Calculated properties

| Formula | Space group | System | Functional | Result |
|---|---|---|---|---|
| Au1 Lu1 O1 | P4/nmm | using the LaAuO cell parameters | DFT-r2SCAN | mean nearest-neighbour (NN) spacing 2.443 Å; average of the 4 shortest interatomic distances from the Lu site 2.250 Å |
| MgCdSn2P2As2 | P1 | +3% uniaxial strain along [100], other dimensions held | DFT-HSE06 | mean nearest-neighbour (NN) spacing 2.576 Å; shortest Cd–neighbor distance in the first coordination shell 2.609 Å; longest Cd–X distance (X = first-shell neighbor) 2.702 Å |
| Cu2O | Pn-3m | +2.25% uniaxial strain along [111], other dimensions held | DFT-r2SCAN | mean nearest-neighbour (NN) spacing 1.852 Å; shortest Cu–neighbor distance in the first coordination shell 1.852 Å; longest Cu–X distance (X = first-shell neighbor) 1.855 Å |
| Hf3 Sn1 | Pm3̄n | using the Nb₃Sn cell parameters | DFT-r2SCAN | mean nearest-neighbour (NN) spacing 2.731 Å; average of the 14 shortest interatomic distances from the Hf site 3.083 Å |
| hcp elemental cadmium | P6₃/mmc | -2.25% strain along the [112̄0] axis, no transverse cell relaxation | DFT-r2SCAN | mean nearest-neighbour (NN) spacing 2.910 Å; shortest Cd–neighbor distance in the first coordination shell 2.910 Å |
| Hf1 O3 Sn1 | R3c | using the ZnHfO₃ cell parameters | DFT-r2SCAN | mean nearest-neighbour (NN) spacing 2.012 Å; average of the 3 shortest interatomic distances from the Sn site 2.355 Å |
| Ir1 Mo1 Nb1 Ru1 | Pmmm | using the NbRuIrCo cell parameters | DFT-r2SCAN | mean nearest-neighbour (NN) spacing 2.671 Å; average of the 12 shortest interatomic distances from the Mo site 2.689 Å |
| Co2 Fe1 N1 Ni1 | P4/mmm | using the FeCo₂PdN cell parameters | DFT-r2SCAN | mean nearest-neighbour (NN) spacing 2.052 Å; average of the 12 shortest interatomic distances from the Ni site 2.692 Å |